DFT results

crystal	symmetry	case	functional	remark	result	experimental value
intermetallic Sc<sub>2</sub>RhZn	Fm-3m, #225	neutral Rh monovacancy (V<sub>Rh</sub>), cell size N<sub>atoms</sub> = 32	HSE06	-	electronic density of states near the Fermi level (within about 0.4 eV) 0.484 states/eV per atom	-
stibnite antimony trisulfide	Pnma, #62	Pb substituting for Sb (Pb<sub>Sb</sub>) (3-fold site), site fraction 1/16	HSE06+D3(BJ)	-	computed largest spacing between adjacent energy levels near the Fermi level 1.694 eV; computed HOMO-LUMO gap 0.000 eV	undoped Sb2S3 (Pnma): band gap 1.78 eV (298 K, direct)
SrAgGe<sub>3</sub> (strontium silver germanide)	I4mm, #107	neutral Ag monovacancy (V<sub>Ag</sub>), 25 atoms per supercell, pure elements as reference	optPBE-vdW	doubtful: it includes the strain energy of another functional's geometry	E<sub>form</sub> 0.11 eV	-
Fe<sub>13</sub>Si<sub>3</sub> (iron silicide)	Pm-3m, #221	neutral Fe monovacancy (V<sub>Fe</sub>) (site 4 of 4), cell size N<sub>atoms</sub> = 32	HISS	-	electronic density of states near the Fermi level (within about 0.4 eV) 0.246 states/eV per atom; spin polarisation of the electronic states near the Fermi level -8.46 %; net spin magnetic moment per cell 66.41 μB; max. atomic spin moment m<sub>s</sub> 3.161 μB	-
spinel zinc gallate	Fd-3m, #227	-	HSE06	-	mean atomic volume 10.4 Å3/atom	-
Ba<sub>5</sub>Ta<sub>4</sub>O<sub>15</sub> (barium tantalum oxide)	P-3m1, #164	Hf substituting for Ba (Hf<sub>Ba</sub>) (site 1 of 3), site fraction 1/5	r²SCAN	-	a-axis length 5.761 angstrom; length of lattice vector c 12.02 angstrom; ΔV/V (per-atom volumes) -0.319 %	-
Mg<sub>7</sub>BeC<sub>16</sub> (magnesium beryllium carbide)	Immm, #71	widely separated impurity pair	GGA-PBEsol	-	computed largest spacing between adjacent energy levels near the Fermi level 2.183 eV; computed HOMO-LUMO gap 2.183 eV	-
Hf<sub>3</sub>Se (hafnium selenide)	I-4, #82	(110) surface, thickness t = 15.3 Å	r²SCAN	doubtful: it includes the strain energy of another functional's geometry	surface energy per unit area 1.63 J m-2	-